Dy2O3 [Ia-3], Ir on Dy's site, on the 8a site with 6 O neighbours at a mean 2.28 Å | hybrid DFT (HSE06) (remark: this charge state isn't settled) | closest iridium–oxygen distance, charge state +3: 1.94 angstrom | distance of the Ir atom from the lattice site, charge +3: 0.00 angstrom | closest iridium–oxygen distance, charge state +2: 1.98 angstrom | distance of the Ir atom from the lattice site, charge +2: 0.00 angstrom | closest iridium–oxygen distance, charge state +1: 2.03 angstrom | distance of the Ir atom from the lattice site, charge +1: 0.00 angstrom